Calculations on the (010) surface of Ba2Y2O5 (C2/m) (8.5 Å film) with DFT-HSE06 yield a calculated band gap of 3.5 eV.
Calculations on the Ca2 Cu1 Pd2(100) surface (Immm) (8.5 Å thick layer) with rev-vdW-DF2 yield a calculated band gap of 0.0 eV.
With HSE12, we obtain for TiPtSe4 (C2/m) a calculated band gap of 1.0 eV.
With HSE06+D3(BJ), we obtain for a 2D sheet of C2 F3 Sc4 (P-3m1) (1 ML) a calculated band gap of 0.0 eV.